Simulation summary

HSE run on As dangling bond (backed by one Al, one Ga and one In) with added F near the interface of Al2O3 on As-terminated In0.5Ga0.5As(001), distance from interface 1 1.1 Å, within In0.5Ga0.5As, upper (001) face ending in As and adjoining Al2O3 (remark: one site in one model; shallow levels aren't counted; a lower structure may be missing; the passivant doesn't stay bonded at the defect; the defect moves or rebonds away from this site) finished: stable charge state for EF from EV to EC in In0.5Ga0.5As = 0.00 e